Calculated properties

We ran HSE06 hybrid DFT on a neutral Y vacancy (site 2 of 2) in Y3RhPd2In2Sn (Cm) (27-atom cell, from the pure elements) (remark: doubtful: it includes the strain energy of another functional's geometry) and found that its energy of formation is 3.58 eV.
When a neutral La vacancy in LaPd3S4 (Pm-3n) (32-atom cell, from the pure elements) is calculated with DFT-LDA (remark: doubtful: it includes the strain energy of another functional's geometry), the energy of formation is 7.00 eV.
When a neutral Ca-site vacancy (VCa) in Ca2RhPt3Sn4 (P-4m2) (30-atom cell, from the pure elements) is calculated with PET-OMAD-S (machine-learned potential), the energy of formation is 3.15 eV.
When a neutral Sr-site vacancy (VSr) in LiSrP (P4/nmm) (24-atom cell, from the pure elements) is calculated with HSE06 hybrid DFT (remark: doubtful: it includes the strain energy of another functional's geometry), the energy of formation is 4.49 eV.
We ran SCAN on neutral vanadium on the Ir site (site 1 of 2) in VCrIr6 (P-6m2) (24-atom cell, from the pure elements) (remark: doubtful: it includes the strain energy of another functional's geometry) and found that its energy of formation is -0.33 eV.
When neutral Al on the Sn site (AlSn) in Sr3Al2SnGe (Imm2) (35-atom cell, from the pure elements) is calculated with r2SCAN meta-GGA, the energy of formation is 1.19 eV.
When a neutral Cr vacancy in Nb2CrMn (P4/mmm) (32-atom cell, from the pure elements) is calculated with DFT (PBEsol), the energy of formation is 1.71 eV.
We ran r²SCAN+rVV10 on neutral interstitial O (O_i) in PbCd3S4 (Pm) (32-atom cell, from the pure elements) and found that its energy of formation is 0.45 eV.
When neutral Ti on the Mo site (TiMo) (site 1 of 2) in WTiMo2Te8 (P1) (24-atom cell, from the pure elements) is calculated with rVV10 (remark: doubtful: it relaxed to a cell whose proportions differ from the given one's by over 8%), the energy of formation is -0.63 eV.
When a neutral Ga vacancy (next to 6 Cu) in Hf2NiCu3Ga2 (P3m1) (32-atom cell, from the pure elements) is calculated with HSE06 hybrid DFT (remark: doubtful: it includes the strain energy of another functional's geometry), the energy of formation is 2.65 eV.
When a neutral Ga-site vacancy (VGa) (site 1 of 4) in ordered Ga0.5Al0.5As0.75Sb0.25 (Cm) (48-atom cell, from the pure elements) is calculated with HSE06 hybrid DFT (remark: doubtful: it includes the strain energy of another functional's geometry), the energy of formation is 4.25 eV.
We ran SevenNet-l3i5 (machine-learned potential) on a neutral Ga-site vacancy (VGa) (site 3 of 3) in Y2PtGa8 (P4/mmm) (33-atom cell, from the pure elements) and found that its energy of formation is 0.52 eV.
We ran HSE06 hybrid DFT on neutral Ca on the Si site (CaSi) in CaCu6Si2 (P4/mmm) (36-atom cell, from the pure elements) (remark: doubtful: it includes the strain energy of another functional's geometry) and found that its energy of formation is 3.44 eV.
We ran MACE-MPA-0 (machine-learned potential) on a neutral Ba-site vacancy (VBa) in BaPdAgSb2 (P4/nmm) (30-atom cell, from the pure elements) and found that its energy of formation is 3.62 eV.
We ran r2SCAN meta-GGA on a neutral Sb-site vacancy (VSb) (site 1 of 3) in ordered InP0.5Sb0.5 (P3m1) (36-atom cell, from the pure elements) (remark: doubtful: it includes the strain energy of another functional's geometry) and found that its energy of formation is 2.27 eV.
We ran DFT (PBEsol) on a neutral Te interstitial (Te_i) in Pb3SnSeTe3 (Pmm2) (32-atom cell, from the pure elements) and found that its energy of formation is 1.59 eV.
When a neutral Te vacancy (next to 4 Cd and 2 Mg) in MgCdTe2 (C2/m) (48-atom cell, from the pure elements) is calculated with r2SCAN meta-GGA, the energy of formation is 1.30 eV.
We ran r²SCAN+D3(BJ)-ATM on a neutral Zn-site vacancy (VZn) (site 1 of 2) in Mg3Zn4O7 (C2/m) (42-atom cell, from the pure elements) and found that its energy of formation is 5.25 eV.
When a neutral Au-on-Sc antisite (14-fold site) in Sc4AuAg2In (R-3m) (32-atom cell, from the pure elements) is calculated with r²SCAN+SOC (remark: doubtful: it includes the strain energy of another functional's geometry), the energy of formation is 0.28 eV.
When neutral In on the Te site (InTe) (next to 2 Bi and 4 In) in In3BiTe4 (I4/mmm) (32-atom cell, from the pure elements) is calculated with SG4 (remark: doubtful: it includes the strain energy of another functional's geometry), the energy of formation is 0.65 eV.
We ran PET-OMat-S (machine-learned potential) on a neutral La-site vacancy (VLa) in LaAgZn2 (Fm-3m) (32-atom cell, from the pure elements) and found that its energy of formation is 0.85 eV.
When a neutral La-site vacancy (VLa) (site 1 of 2) in La8Ge5As (I-4) (28-atom cell, from the pure elements) is calculated with MACE-MPA-0 (machine-learned potential), the energy of formation is 2.59 eV.
We ran r2SCAN meta-GGA on neutral interstitial N (N_i) in TiMoSi (Pnma) (24-atom cell, from the pure elements) and found that its energy of formation is -0.10 eV.
When a neutral Hf-site vacancy (VHf) in HfCuAl2 (P4/mmm) (32-atom cell, from the pure elements) is calculated with r²SCAN+SOC (remark: doubtful: it includes the strain energy of another functional's geometry), the energy of formation is 2.65 eV.
We ran DFT (PBEsol) on a neutral Se-site vacancy (VSe) in CdHg2SeTe2 (Cm) (36-atom cell, from the pure elements) and found that its energy of formation is 2.05 eV.
We ran DFT (PBEsol) on neutral Ge on the Ir site (GeIr) in IrGeP (Pmn2_1) (24-atom cell, from the pure elements) and found that its energy of formation is 3.45 eV.
When a neutral Sr-site vacancy (VSr) in SrLaGe4 (I-4m2) (30-atom cell, from the pure elements) is calculated with DFT (PBEsol), the energy of formation is 2.96 eV.
When neutral interstitial C (C_i) in MnPd6Al (P4/mmm) (32-atom cell, from the pure elements) is calculated with BEEF-vdW (remark: doubtful: it includes the strain energy of another functional's geometry), the energy of formation is 1.47 eV.
When a neutral Se-site vacancy (VSe) (site 2 of 3) in TaSn4S7Se3 (P3m1) (45-atom cell, from the pure elements) is calculated with rev-vdW-DF2 (remark: doubtful: it includes the strain energy of another functional's geometry), the energy of formation is 0.83 eV.
We ran r2SCAN meta-GGA on a neutral Ga-site vacancy (VGa) (site 1 of 3) in Ga3Al5N7As (Cm) (32-atom cell, from the pure elements) and found that its energy of formation is 1.74 eV.
We ran MACE-MPA-0 (machine-learned potential) on a neutral Mg-site vacancy (VMg) (next to 10 Mg and 2 Mn) in Mg14MnGa (P-6m2) (48-atom cell, from the pure elements) and found that its energy of formation is 0.91 eV.
When neutral interstitial N (N_i) in Cu5Si2S7 (C2) (28-atom cell, from the pure elements) is calculated with r2SCAN meta-GGA, the energy of formation is 2.11 eV.